LaBi3S6(100) surface (space group P21/m); r2SCAN+rVV10; surface energy per unit area: 0.5 J m-2
Ca2AuSi2 (space group Immm), (112) surface; r2SCAN meta-GGA; surface energy per unit area: 0.8 J m-2
Rb2WS4 (space group Pnma), (001) surface; r2SCAN+rVV10; surface energy per unit area: 0.2 J m-2
CaNi2GeAs (space group I4mm), (001) surface, no spin; r2SCAN meta-GGA; surface energy per unit area: 1.1 J m-2
V6GeP(110) surface (space group Pm-3); r2SCAN meta-GGA; surface energy per unit area: 2.5 J m-2
Sr(H2PO2)2 (space group C2/c), (100) surface; r2SCAN+rVV10; surface energy per unit area: 0.1 J m-2
As2Te2S(100) surface (space group C2/m); r2SCAN+rVV10; surface energy per unit area: 0.2 J m-2
AuAl(110) surface (space group Pnma); r2SCAN meta-GGA; surface energy per unit area: 1.1 J m-2
LiSnSe2(021) surface (space group Cm); r2SCAN+rVV10; surface energy per unit area: 0.5 J m-2
Li6MgGa2(10-10) surface (space group R-3m); r2SCAN meta-GGA; surface energy per unit area: 0.7 J m-2
Na2O2(10-12) surface (space group P-62m); r2SCAN meta-GGA (remark: may be polar); surface energy per unit area: 0.8 J m-2
TiCrMn(100) surface (space group Amm2); r2SCAN meta-GGA; surface energy per unit area: 2.6 J m-2
CaAgAs(11-22) surface (space group P-62m); r2SCAN meta-GGA; surface energy per unit area: 0.9 J m-2
Ba4OF6(201) surface (space group P42/nmc); r2SCAN meta-GGA; surface energy per unit area: 0.4 J m-2
Ti3NbAl2(10-13) surface (space group P-3m1); r2SCAN meta-GGA; surface energy per unit area: 2.1 J m-2
P4Se5(110) surface (space group Pna21); r2SCAN+D4; surface energy per unit area: 0.1 J m-2